Computed values

Task: estimate the DD-r²SCAN result for the F–C complex (F_i–C_Si) in α-quartz O2Si (P3_221, No. 154) (total magnetization (μB): 1 for q = -2, 0 for q = -3) (remark: it has rearranged away from the named sites; a lower electronic state was found; the pair isn't bound at some charges; an unsure charge correction; one vibration describes it poorly; such values missed their lab check).
Answer: S (q = -2, from the q = -3 geometry) 96, effective phonon energy ħΩ in charge state -2, along the -2/-3 configuration coordinate 40 meV, S (q = -3, from the q = -2 geometry) 78 and effective phonon energy ħΩ in charge state -3, along the -2/-3 configuration coordinate 43 meV

Task: estimate the HSE06 result for the vacancy–Si complex (Va_C–Si_C) in 4H-CSi (C(k) and C(k) sites, total magnetization 1 μ_B (q = -1) and 0 μ_B (q = -2)) (remark: the same atoms are lower as another defect; it has rearranged away from the named sites; one vibration describes it poorly; such values missed their lab check).
Answer: S (q = -1, from the q = -2 geometry) 14, effective phonon energy ħΩ in charge state -1, along the -1/-2 configuration coordinate 40 meV, S (q = -2, from the q = -1 geometry) 20 and effective phonon energy ħΩ in charge state -2, along the -1/-2 configuration coordinate 30 meV

Task: estimate the r2SCAN result for the vacancy–Zn complex (Va_As–Zn_Ga) in zincblende AsGa (F-43m, No. 216) (total magnetization (μB): 1 for q = -1, 0 for q = -2) (remark: one charge is never the lowest (negative U); one vibration describes it poorly; such values missed their lab check).
Answer: S (q = -1, from the q = -2 geometry) 41, effective phonon energy ħΩ in charge state -1, along the -1/-2 configuration coordinate 8 meV, S (q = -2, from the q = -1 geometry) 35, effective phonon energy ħΩ in charge state -2, along the -1/-2 configuration coordinate 13 meV and emission FWHM at 0 K for hole capture in charge state -2 0.11 eV

Task: estimate the HSE06 result for a vacancy of Ga next to interstitial H in β-Ga2O3 (C2/m) (on the Ga site with 4 O neighbours at a mean 1.84 Å, net spin 2 μB at charge +2 and 1 μB at charge +1) (remark: the same atoms are lower as another defect; one vibration describes it poorly; such values missed their lab check).
Answer: S (q = +2, from the q = +1 geometry) 56, effective phonon energy ħΩ in charge state +2, along the +2/+1 configuration coordinate 22 meV, S (q = +1, from the q = +2 geometry) 79 and effective phonon energy ħΩ in charge state +1, along the +2/+1 configuration coordinate 31 meV

Q: What does HISS give for interstitial H in Cu2O (Pn-3m) (net spin 1 μB at charge 0 and 0 μB at charge -1, in a metastable form at charge 0) (remark: one vibration describes it poorly; such values missed their lab check)?
A: The S (q = 0, from the q = -1 geometry) is 27, the effective phonon energy ħΩ in charge state 0, along the 0/-1 configuration coordinate is 17 meV, the S (q = -1, from the q = 0 geometry) is 20, the effective phonon energy ħΩ in charge state -1, along the 0/-1 configuration coordinate is 17 meV, the 0 K emission peak width (FWHM) for capture of a CBM electron by the 0 charge state is 0.15 eV and the emission FWHM at 0 K for hole capture in charge state -1 is 0.16 eV.

Q: What does DD-r²SCAN give for W on Hf's site next to interstitial H in monoclinic HfO2 (P21/c) (net spin 2 μB at charge +1 and 1 μB at charge 0, in a metastable form at charge +1) (remark: one vibration describes it poorly; such values missed their lab check)?
A: The S (q = +1, from the q = 0 geometry) is 30, the effective phonon energy ħΩ in charge state +1, along the +1/0 configuration coordinate is 104 meV, the S (q = 0, from the q = +1 geometry) is 28 and the effective phonon energy ħΩ in charge state 0, along the +1/0 configuration coordinate is 89 meV.

Q: What does r2SCAN give for a C substitutional on O (C_O) in ordered Hf0.5Zr0.5O2 (Pc, No. 7) (on the O sublattice with 1 Hf and 2 Zr neighbours, average bond length 2.11 Å, total magnetization 0 μB for q = 0 and 1 μB for q = -1, in a metastable structure at q = -1) (remark: one charge is never the lowest (negative U); a lower electronic state was found; one vibration describes it poorly; such values missed their lab check)?
A: The S (q = 0, from the q = -1 geometry) is 22, the effective phonon energy ħΩ in charge state 0, along the 0/-1 configuration coordinate is 51 meV and the effective phonon energy ħΩ in charge state -1, along the 0/-1 configuration coordinate is 33 meV.

Q: What does HSE06 give for the Cl–As complex (Cl_i–As_Si) in diamond cubic Si (total spin moment of 1 μB in the +1 charge state and 0 μB in the 0 charge state, with a metastable structure in the 0 charge state) (remark: one charge is never the lowest (negative U); one vibration describes it poorly; such values missed their lab check)?
A: The S (q = +1, from the q = 0 geometry) is 17, the effective phonon energy ħΩ in charge state +1, along the +1/0 configuration coordinate is 17 meV, the S (q = 0, from the q = +1 geometry) is 14, the effective phonon energy ħΩ in charge state 0, along the +1/0 configuration coordinate is 16 meV, the 0 K emission peak width (FWHM) for capture of a CBM electron by the +1 charge state is 0.03 eV and the emission FWHM at 0 K for hole capture in charge state 0 is 0.06 eV.